First-principles data

crystal; system; functional; remark; number of free electrons per dopant
F-43m phase of GaP with Te-for-P substitution at 6.25% of the P positions (doping level 1.5×10²¹ cm⁻³); regularly spaced neutral dopants, constrained to the pristine r2SCAN cell, no SO coupling; TASK on r2SCAN geometries; not checked against measurements; 1